Simulation summary

The (110) surface of Cr3Ge (space group Pm-3n) (ending in half a plane of Ge over Cr) was studied in r²SCAN, where its tensile surface stress averaged over directions equals -0.6 N/m.
Within RPA+ on HSE06's orbitals, Cl<sub>i</sub> migration in rhombohedral AlLaO<sub>3</sub> (1+ charge state) (remark: this method missed its lab check) is found to have a migration barrier (in all three dimensions) of 1.94 eV.
A substitutional K impurity at the Ba site in Ruddlesden–Popper Sn<sub>2</sub>Ba<sub>3</sub>O<sub>7</sub> (site 4e at 0 0 0.19) was studied in r2SCAN with HSE06 band edges (remark: further charges may be stable), where its zero phonon line (electron capture at charge 0) equals 2.77 eV, its relaxation energy (electron capture at charge 0) equals 0.84 eV, its mean phonon energy (electron capture at charge 0) equals 47 meV, its lower bound on the Huang Rhys factor (electron capture at charge 0) equals 18.0, its classical barrier to nonradiative capture (electron capture at charge 0) equals 1.10 eV and its emission peak if radiative (electron capture at charge 0) equals 1.92 eV.
Within r2SCAN with HSE06 band edges, a substitutional Mg impurity at the Y site in ScYO<sub>2</sub>Se (space group P2<sub>1</sub>/m) (remark: further charges may be stable) is found to have an emission width at 300 K (electron capture at charge 0) of 0.45 eV.
Within r2SCAN+rVV10 with HSE06 band edges, a Sb self-interstitial in BaSb<sub>2</sub>Se<sub>4</sub> (space group P2<sub>1</sub>/c) (remark: further charges may be stable) is found to have a transition level above valence band (+3/+1) of 0.68 eV, a transition level below conduction band (+3/+1) of 0.96 eV, a transition level above valence band (+1/-1) of 1.02 eV and a transition level below conduction band (+1/-1) of 0.63 eV.
Within HSE06, a substitutional N impurity at the S site paired with a substitutional Ta impurity at the W site in 2H-WS<sub>2</sub> is found to have a binding energy (positive if they attract) (Fermi level at the valence band's top) of 0.25 eV, a binding energy (positive if they attract) (Fermi level at mid-gap) of -0.54 eV, a binding energy (positive if they attract) (Fermi level at the conduction band's bottom) of -0.58 eV and a binding energy (positive if they attract) (between neutral defects) of 0.25 eV.
A single ruthenium impurity atom in W<sub>2</sub>C (space group Pbcn) was studied in r²SCAN (remark: it replaces W), where its heat of solution at saturation equals 0.75 eV and its change of volume equals -1.1 Å³ per solute atom.
Within r2SCAN+rVV10 with HSE06 band edges, AlSr<sub>3</sub>P<sub>3</sub> (space group Cmce) is found to have a p type limit above valence band of 0.02 eV and a n type limit below conduction band of -0.17 eV.
Within r2SCAN+rVV10 with HSE06 band edges, I on Te's site in SrCa3Te4 (space group Cmmm) (site 4i at 0 0.25 0, in the growth that favours it most) is found to have a formation energy with Fermi level at valence band top (charge +1) of -2.14 eV and a formation energy with Fermi level at valence band top (charge 0) of 0.13 eV.
4H-RhBaO<sub>3</sub>(10-11) surface (outermost layer O (out of BaO<sub>3</sub>), subsurface Ba) was studied in r²SCAN, where its work function equals 4.16 eV.
Within r²SCAN, the (10-10) surface of Mg3Au (space group P-3c1) (ending in Mg over MgAu) is found to have a work function of 3.91 eV.
O on N's site in Ca2NF (space group Fd-3m) was studied in r2SCAN with HSE06 band edges (remark: further charges may be stable), where its transition level above valence band (+1/-1) equals 2.25 eV and its transition level below conduction band (+1/-1) equals 0.75 eV.
Al on B's site next to Be on B's site in h-BN (space group P63/mmc) was studied in r²SCAN, where its transition level above valence band (+1/0) equals -0.12 eV and its transition level above valence band (0/-1) equals 0.91 eV.
A neutral Al monovacancy in ordered In<sub>0.5</sub>Al<sub>0.5</sub>Sb (space group I-42d) (Al-rich) was studied in r2SCAN+rVV10, where its defect formation energy equals 2.79 eV.
Within HSE06, the random-alloy phase of Cu<sub>2</sub>CdSnTeS<sub>3</sub> (space group I-42m) is found to have a computed band gap of 0.89 eV.
KCaN<sub>3</sub>H<sub>6</sub>(0 0 1) surface (space group P2<sub>1</sub>/c) (outermost layer H, subsurface NH (out of NH<sub>3</sub>), 2 H (out of NH<sub>3</sub>), N and K, from the bulk band edges) was studied in r²SCAN, where its ionization potential equals 4.39 eV.